Computed values

VTi2Si3 (Amm2), +1.6% isotropic strain within the (100) plane
functional: HSE06
remark: without LO-TO splitting
highest Γ-point phonon frequency: 418 cm^-1

Nb2Ta2S7Se (P3m1)
functional: r2SCAN+rVV10
wavenumber of the lowest-lying optical phonon at the Brillouin zone centre (negative if imaginary): 19.25 cm^-1

BiCdRbI6 (P312), at 3 GPa
functional: r2SCAN
volume change: -15.84 %

PbSnHgMgP4 (I-4)
functional: HISS+SOC
volume per atom: 25.2 A^3/atom

ZrVS4 (Cm), on the lattice of ZrMoS4
functional: LDA
calculated electronic band gap: 0.00 eV

B2Ga4As3Sb3 (P3m1)
functional: PET-OMat-S+D3(BJ) (machine-learned potential)
volume per atom: 22.5 A^3/atom

InCu2 (Cmcm)
functional: HSE06
remark: doubtful: it includes the strain energy of another functional's geometry
formation energy from the elements: -0.04 eV/atom
observed: InCu2 (η, P63/mmc): formation enthalpy -24 kJ/mol

Sr3InO (Pm-3m)
functional: HSE06
volume per atom: 28.5 A^3/atom

MnCo2Al (Fm-3m)
functional: PBEsol
mean carrier speed at the Fermi energy: 1.527 10⁵ m/s
DOS spin polarization near EF: 84.57 %
largest atomic spin magnetic moment: 2.604 μB

HfZr2C2N (P-3m1)
functional: OFR2
density of electronic states g(E) within roughly 0.2 eV on either side of the Fermi level: 0.176 states/eV per atom

Mo2Ni (I4/mcm)
functional: r2SCAN
volume per atom: 13.9 A^3/atom

GaIr2Zr (I4/mmm)
functional: HSE06
remark: without LO-TO splitting
highest Γ-point phonon frequency: 241 cm^-1

TiHf2C3 (I4/mmm)
functional: HSE06
density of electronic states g(E) within roughly 0.2 eV on either side of the Fermi level: 0.091 states/eV per atom

ZnPtRhNb (F222)
functional: SOGGA
volume per atom: 14.5 A^3/atom

InPd7 (I4/mmm)
functional: PBEsol
volume per atom: 15.1 A^3/atom

Ca3PbS4 (P4/mmm)
functional: rev-vdW-DF2
formation energy from the elements: -1.91 eV/atom